Computed values

compound  space group  case  functional  remark  result
intermediate formed during Y–O scission of the Y2O3 model cluster Y(OH)2(H2O)-OY(OH)2(H2O) by aqueous HCl  -  3 further explicit waters, etchant at 1 mol/L, its parts already together, a path on which the metal first binds the new group; at this point: with the bond whole and a new group other than water on the metal  ωB97M-V/SMD//B3LYP-D4  -  Y-Cl Wiberg bond order (new bond) 0.60
Pt on Zr's site in amorphous Ni50Zr50  -  mean over sites  DFT-r2SCAN  this method missed its lab check; a learned potential made the glass; only 1 site gave a value; sites were chosen for an easy hop of the host's atom  activation energy offset from zirconium self-diffusion by vacancy hopping (migration energy difference minus vacancy binding energy) 0.73 eV
interstitial H at the coincidence interface of C54 TiSi2(001) with N-terminated wurtzite AlN(000-1)  -  most stable interstitial site, one solute atom per 0.79 nm², matched at 4:9 surface cells, rotated by 0.1°, AlN strained by 2.5% and 1.9%, with a the shortest axis and c the longest  DFT-r2SCAN  not checked against measurements; an idealized interface, with no sites tried inside the AlN  segregation energy referenced to an interstitial site in bulk TiSi2 (negative values favor segregation) -0.73 eV
the reaction Al(C2H5)3* → Al(C2H5)2* + C2H5* on Al/Sc-terminated Al3Sc(111) precovered with 2.5 Me-amd per nm²  -  2.03 nm² cell, Me-amd: N,N'-dimethylacetamidinate  harmonic transition-state theory on rev-vdW-DF2  this method missed its lab check on clean surfaces' barriers; the layer rearranges into a higher form than its reference, and a lower one may exist; may be too fast, as any rise to the separated fragments isn't counted  log₁₀ of the forward rate constant kf (s⁻¹) at 200 °C 5.0; log₁₀ of the forward rate constant kf (s⁻¹) at 300 °C 6.4; log₁₀ of the forward rate constant kf (s⁻¹) at 400 °C 7.4; log10(sr) at 300 °C, with sr the reactive sticking coefficient without blocking by the layer -7.0
V2AlC  P63/mmc  N trapped at a vacancy of V, N next to 3 Al and 2 V, including the vacancy's formation, N taken from NH3 with release of H2, removed V referred to the pure element  DFT-r2SCAN  not checked against measurements  energy of solution ΔE_sol (ZPE not included) 3.86 eV; heat of solution with zero-point correction 3.44 eV
reaction Rh(cod)(Cp)* → Rh(Cp)* + cod* on Rh(111) precovered with 1.3 (Cp) per nm²  -  1.57 nm² cell, cod: 1,5-cyclooctadiene  harmonic transition-state theory on r²SCAN+rVV10//rev-vdW-DF2  the same calculation in rev-vdW-DF2 missed its lab check on clean surfaces' barriers; the energy of spin polarization is rev-vdW-DF2's; DFT didn't follow the whole path; the slab's lower magnetic state isn't used; may be too fast, as any rise to the separated fragments isn't counted  log₁₀ of the forward rate constant kf (s⁻¹) at 200 °C -3.8; log₁₀ of the forward rate constant kf (s⁻¹) at 300 °C -0.7; log₁₀ of the forward rate constant kf (s⁻¹) at 400 °C 1.4; log10(sr) at 300 °C, with sr the reactive sticking coefficient without blocking by the layer -4.8
AP-stacked heterobilayer of GaSe-structured InS over ZrSe2 with the AbC BaaB stacking sequence  -  stacking listed bottom to top, anions in uppercase, layers strained to a common in-plane lattice constant  r²SCAN+rVV10  not checked against measurements  valence band maximum at the Γ point with respect to the top-surface vacuum level -6.126 eV; fraction of the VBM probability density in layer 1 from the bottom 100 %; fraction of the VBM probability density in layer 2 from the bottom 0.00 %; energy of the conduction band bottom at M with the top-side vacuum level set to zero -5.199 eV; layer-resolved CBM weight (layer 1, numbered bottom to top) 99 %; layer-resolved CBM weight (layer 2, numbered bottom to top) 1 %
Mn substituting for Si at the (103)[010] symmetric tilt grain boundary in C11b MoSi2  -  one solute atom per 0.99 nm²  DFT-PBEsol  not checked against measurements  Rice-Wang embrittlement energy per solute atom, signed negative for embrittlers and positive for cohesion enhancers, solute at its lowest-energy site on either fracture surface 0.73 eV
theta-alumina  C2/m  H_i–H_i, charge +1, spin 1/2, about C1 symmetry, nucleus: O with 3 Al at 1.78 to 1.92 Å, 2.19 Å from the atom with the most spin  PBEsol on HSE06 geometries  this charge is never the stable one  isotropic hyperfine parameter a for ¹⁷O -38.1 MHz; ¹⁷O anisotropic HFCC A_aniso (A∥ = A_iso + 2A_aniso) -7.43 MHz; ¹⁷O CQ 2.74 MHz; Voronoi spin population of the atom 0.045 electrons
amorphous-phase Ti72W18N10  -  melt-quench model  DFT-PBEsol  a learned potential made the glass  minimum N–N nearest-neighbour separation 2.75 Å; closest N···W contact 2.02 Å; closest N···Ti contact 1.94 Å; minimum W–W nearest-neighbour separation 2.45 Å; closest W···Ti contact 2.40 Å; minimum Ti–Ti nearest-neighbour separation 2.27 Å
Co(0001) surface carrying 19.0 adsorbed hydrogen atoms per nm², with no termination before adsorption  -  cell area 0.63 nm²  r²SCAN+rVV10  -  no. of broken back bonds (whole cell) 0
amorphous InGaO_x (In/Ga = 3/1)  -  O atom (bonded to 3 In and 1 Ga at 1.92 to 2.23 Å), melt-quench model no. 6, without defects  DFT-r2SCAN  such values missed their lab check; a learned potential made the glass; the sign means little, as η is near 1  ¹⁷O QCC (C_Q) 1.61 MHz; electric field gradient asymmetry parameter 0.90